First-principles data

(HF)2(HCl)(HBr)(H2S) by counterpoise-corrected MP2/CBS with CCSD(T) correction for pairs and strains -> E_b per molecule 17.4 kJ mol⁻¹